Task: estimate the PBEsol result for CsRbNa2SeS (Imm2, orthorhombic).
Answer: energy of formation -1.1 eV per atom

Q: What does PET-OMat-S (machine-learned potential) give for Heusler YPd2Sn?
A: The energy of formation is -0.9 eV per atom.

Q: What does r2SCAN+D3(BJ) give for the (110) face of MgYAuCu (F-43m, cubic) (4.7 Å thick)?
A: The density of states within about 0.2 eV of the Fermi level is 0.904 states/eV per atom.

Q: What does SOGGA give for the (100) face of RuCoNi (C2/m, monoclinic) (5.2 Å thick) (remark: doubtful: it includes the strain energy of another functional's geometry)?
A: The surface energy is 2.8 J/m².

Q: What does PBEsol give for Nb5Mo4Ru (P4/mmm, tetragonal)?
A: The lowest optical phonon at the zone centre (negative if imaginary) is 53.07 cm⁻¹.

Q: What does r²SCAN give for a (001) film of MnNi2 (about 11 Å thick ({100} on the underlying cubic axes), with Co for the outermost Mn)?
A: The net moment is 1.4 μB per atom.

Q: What does r2SCAN+D4 give for the neutral C interstitial in AlB2-type UB2 (36-atom supercell, U-rich conditions) (remark: doubtful: it includes the strain energy of another functional's geometry)?
A: The defect formation energy is 3.1 eV.

Task: estimate the HSE06 result for a Se dopant on an O site (site 3 of 3) in Ba2LaRuO6 (P-1, triclinic) (sublattice concentration 1/24) (remark: not the ground state).
Answer: computed widest gap near the Fermi level 2.043 eV, computed gap between filled and empty levels 2.043 eV, net spin moment of the cell 12 μB and largest spin moment on one atom 1.876 μB

Q: What does MS1 give for Sc5SiSeS3 (Cm)?
A: The density of states within about 0.4 eV of the Fermi level is 0.413 states/eV per atom.

Task: estimate the EV93 result for MoTe2 (P-6m2).
Answer: hole mass (harmonic mean over directions) 0.902 m_e

Task: estimate the r²SCAN result for Nb15In (Pm-3m, cubic).
Answer: density of states within about 0.4 eV of the Fermi level 1.072 states/eV per atom

Task: estimate the LDA result for the (11-20) surface of Ti2InN (R3m) (7.6 Å film).
Answer: density of states within about 0.2 eV of the Fermi level 0.785 states/eV per atom